Computed values

[LDA (VWN)] Pd4AgGa (space group Cmmm): density of states within about 0.2 eV of the Fermi energy = 0.376 states/eV per atom
[GGA-PBEsol] MnFe2Zn (space group P4/mmm) (remark: doubtful): E_f = 0.14 eV atom⁻¹
[r2SCAN meta-GGA] Sr2AgHgBi2 (space group P3m1), (0001) plane strained biaxially by -0.75%: density of states within about 0.4 eV of the Fermi energy = 0.216 states/eV per atom, elastic strain energy = 0.985 meV/atom, mean in-plane stress σ_∥ (positive = tensile) = -0.684 GPa
[r2SCAN meta-GGA] ordered Mg0.5Zn0.5S0.875Se0.125 (space group P3m1), (10-10) plane strained biaxially by +1.5%: mean atomic volume = 21.8 Å^3/atom
[GGA-PBEsol] SnSi7C8 (space group R3m), +1% biaxial strain in the (0001) plane: average electron effective mass = 0.54 m_e
[MACE-MPA-0 (machine-learned potential)] AgCu2PS4 (space group I-42m): Hill shear modulus = 21.23 GPa, Hill Young's modulus E_H = 57.00 GPa, C11 = 84.10 GPa, C12 = 55.70 GPa, C13 = 48.82 GPa, C33 = 71.30 GPa
[GGA-PBEsol] lithium gallium nitride (space group Ia-3): computed E_g^dir = 2.527 eV; vs measured: band gap = 4.15 eV (cubic)
[GGA-PBEsol] AuAgPd2In (space group R3m): E_f = -0.07 eV atom⁻¹
[HSE06 hybrid DFT] MnRh2Sb (space group I4/mmm): mean atomic volume = 15.3 Å^3/atom
[PET-OMat-S (machine-learned potential)] ZrCu2Ni2In (space group P-4m2): mean atomic volume = 14.3 Å^3/atom
[BLYP] InScAl2N4 (space group I-4m2): computed E_g^dir = 2.185 eV
[MACE-MPA-0 (machine-learned potential)] Ti2TaFe (space group P4/mmm): E_f = -0.14 eV atom⁻¹
[PBEsol+SOC] Co3P2O8 (space group P-1): magnetization M = 0.69 μ_B/atom
[r2SCAN meta-GGA] Ga3Al2PSb4 (space group R3m), -1.2% uniaxial strain along [11-20]: computed energy band gap = 0.00 eV
[GGA-PBEsol] AgLaO2 (space group R-3m): C33 = 196.4 GPa, C44 = 8.58 GPa, ν (Hill average) = 0.390
[WC] Nb2Cu (space group P63/mmc), at 5 GPa: density of states within about 0.2 eV of the Fermi energy = 0.896 states/eV per atom